Calculated properties

r2SCAN+D4 predicts that Li3K2Br5 (space group C2/m, No. 12) has an average electron effective mass of 0.37 m_0. r2SCAN+D4 gives CaCs2Cl2I2 (space group I4/mmm, No. 139) an average electron effective mass of 0.83 m_0.